DFT results

[DFT-r2SCAN] PrPdIn5(100) slab (P4/mmm, No. 123): surface energy σ = 0.77 J/m^2
[HSE06 with spin-orbit coupling where it matters, averaged at 300 K, over all directions] ScInO3 (R-3), carriers: holes: avg. mh* at the HSE06 level = 2.29 m_e
[DFT-r2SCAN] Lu3Co2Si3 (Cmcm, No. 63): formation energy per atom = -0.76 eV per atom
[DFT-r2SCAN] Zr5Si4 (P41212): shear modulus μ = 89 GPa, Young's modulus of elasticity = 221 GPa
[r²SCAN+rVV10] alpha-PbO2-type zinc difluoride(111) slab: surface energy σ = 0.78 J/m^2
[DFT-r2SCAN] Y4TlS2 (Cmcm, No. 63): orientationally averaged coefficient of linear thermal expansion αL at 300 K from fully quasiharmonic r²SCAN calculations = 11.3 ppm/°C, degree of cancellation of the positive thermal expansivity contribution by negative-γ phonon modes at T = 300 K (r2SCAN meta-GGA) = 0.00 %
[r²SCAN+rVV10] vanadium(III) oxide chloride (Pmmn, No. 59): incompressibility = 44 GPa
[DFT-r2SCAN] LiCu7 (Fm-3m, No. 225): magnetization M = 0.00 μB/atom
[HSE06, as a correction to r²SCAN+rVV10] ordered Cd0.75Zn0.25Te(110) slab (I-42m, No. 121): HSE06-calculated ionization energy (IE) = 5.69 eV, HSE06 electron affinity of the most stable surface = 3.86 eV
[r²SCAN+rVV10] Cu2Ni3Se8 (R-3m, No. 166): theoretical Eg = 0.00 eV
[DFT-r2SCAN] α-BaCaAlF7(001) slab: surface energy σ = 0.38 J/m^2
[HSE06+D3] GaSe2 (P-1): magnetization M = 0.00 μB/atom